Within r²SCAN+rVV10 on r²SCAN geometries, (111) cleavage through a layer of substitutional Au on Al sites in cubic Al (Fm-3m, no. 225) (3.63 Au atoms/nm² (1 per 4 primitive surface cells), charge-neutral supercell, cleaved between atomic layers 2.30 Å apart) (remark: not checked against measurements) is found to have a Griffith work of fracture after relaxation (both fracture surfaces together) of 2.07 J m⁻².

(0001) cleavage through a layer of substitutional As on Co sites in hexagonal Co (P6$_3$/mmc, no. 194) (4.78 As atoms/nm² (1 per 4 primitive surface cells), charge-neutral supercell, cleaved between atomic layers 1.98 Å apart) was studied in r²SCAN on rescaled PBEsol geometries (remark: not checked against measurements), where its Griffith work of fracture after relaxation (both fracture surfaces together) equals 3.19 J m⁻².

(111) cleavage through a layer of substitutional Zr on Cu sites in cubic Cu (Fm-3m, no. 225) (4.52 Zr atoms/nm² (1 per 4 primitive surface cells), charge-neutral supercell, cleaved between atomic layers 2.06 Å apart) was studied in r²SCAN+rVV10 on r²SCAN geometries (remark: not checked against measurements), where its Griffith work of fracture after relaxation (both fracture surfaces together) equals 3.03 J m⁻².

Cleavage fracture on (111) planes in cubic Si (Fd-3m, no. 227) (cleaved between layers 2.36 Å apart, reconstructed surface cell 3.85 × 6.66 Å) was studied in r²SCAN+rVV10 on r²SCAN geometries (remark: not checked against measurements), where its relaxed work of separation W$_{sep}$ for the lowest-energy structure found with r2SCAN (both surfaces combined) equals 3.22 J m⁻².

Cleavage on the (110) plane of Ru (Fm-3m) (cut between atomic planes 1.34 Å apart) was studied in r²SCAN+rVV10 on r²SCAN geometries (remark: not checked against measurements), where its relaxed W$_{sep}$ (1×1 cell, total for the two surfaces) equals 6.82 J m⁻², its ideal work of separation W$_{sep}$ to create two unrelaxed surfaces equals 7.38 J m⁻² and its maximum traction under rigid separation (estimated at the r2SCAN peak-traction opening) equals 41.0 GPa.